r2SCAN+rVV10 predicts that a single Mo adatom on one layer of pseudomorphic Pd on W(110) (remark: functionals disagree on its spin; the added element's arrangement is assumed) has a nearest-neighbour distance to Pd at the saddle point for the most facile hop of 2.61 Å, a hTS of the easiest hop (zero at the clean surface's outermost atom) of 2.20 Å, a Bader charge in the transition state (TS) of the easiest hop of 0.41 e and an adatom spin moment magnitude (Hirshfeld) at the lowest-barrier hopping saddle point of 4.29 Bohr magnetons.
r2SCAN+rVV10 predicts that a single Ru adatom on a pseudomorphic Pd monolayer on Ru(0001) (remark: the added element's arrangement is assumed) has a shortest distance to an Pd atom at the most stable adsorption site of 2.51 Å, a vertical distance above the outermost atom of the clean surface, at the minimum-energy site of 1.93 Å, a Bader partial charge at the energetically preferred site of 0.37 e, an adatom spin moment magnitude (Hirshfeld) at the preferred adsorption site of 3.08 Bohr magnetons and an E(hcp) − E(fcc) of -0.056 eV.
GGA-PBEsol predicts that one adsorbed Au atom on an Pd(111) substrate has a nearest-neighbour distance to Pd at the saddle point for the most facile hop of 2.57 Å, a hTS of the easiest hop (zero at the clean surface's outermost atom) of 2.05 Å, a Bader charge in the transition state (TS) of the easiest hop of -0.10 e and an adatom spin moment magnitude (Hirshfeld) at the lowest-barrier hopping saddle point of 0.00 Bohr magnetons.
r2SCAN+rVV10 gives a single Cu adatom on one layer of pseudomorphic Pd on Mo(110) (remark: the added element's arrangement is assumed) a shortest distance to an Pd atom at the most stable adsorption site of 2.46 Å, a vertical distance above the outermost atom of the clean surface, at the minimum-energy site of 1.71 Å, a Bader partial charge at the energetically preferred site of 0.09 e and an adatom spin moment magnitude (Hirshfeld) at the preferred adsorption site of 0.00 Bohr magnetons.